{"compound": "ordered Ca₂In₀.₅Al₀.₅", "space_group": "C2/c, #15", "method": "r2SCAN", "mean atomic volume [Å³ per atom]": 32.3}
{"compound": "MgWPd₆", "space_group": "P4/mmm, #123", "method": "r2SCAN", "mean atomic volume [Å³ per atom]": 14.9}
{"compound": "ThPuBr6", "space_group": "R-3", "method": "r²SCAN+rVV10", "mean atomic volume [Å³ per atom]": 35.5}
{"compound": "C₁₂H₂F₈N₂S₄", "space_group": "P2₁/c, #14", "method": "r²SCAN+rVV10", "mean atomic volume [Å³ per atom]": 12.6}
{"compound": "YScSb2", "space_group": "P4/mmm", "method": "r²SCAN+rVV10", "mean atomic volume [Å³ per atom]": 27.5}
{"compound": "Ba₅SrAu₅", "space_group": "C2/m, #12", "method": "r2SCAN", "mean atomic volume [Å³ per atom]": 39.2}
{"compound": "CrFe5Rh6", "space_group": "Immm", "method": "r2SCAN", "mean atomic volume [Å³ per atom]": 13.5}
{"compound": "EuY₃", "space_group": "Imm2, #44", "method": "r2SCAN", "mean atomic volume [Å³ per atom]": 34.9}
{"compound": "ScGaAl6", "space_group": "Cmmm", "method": "r2SCAN", "mean atomic volume [Å³ per atom]": 16.9}
{"compound": "WMo₂", "space_group": "P3̄m1, #164", "method": "r2SCAN", "mean atomic volume [Å³ per atom]": 15.7}
{"compound": "FeNiAs4", "space_group": "P2/m", "method": "r2SCAN", "mean atomic volume [Å³ per atom]": 15.7}
{"compound": "Ca₄Mg₃Cu", "space_group": "P4/mmm, #123", "method": "r2SCAN", "mean atomic volume [Å³ per atom]": 28.8}